We ran LDA on MgZn2O3 [No. 8] (+1.6% equibiaxial strain in (001)) and found that its a-axis lattice constant is 16.95 Å, its unit-cell edge length b is 3.273 Å, its cell parameter along the c axis is 5.018 Å, its density is 4.845 g/cm^3, its mean NN distance is 1.960 Å and its distance from oxygen to the closest atom in its first coordination shell is 1.950 Å.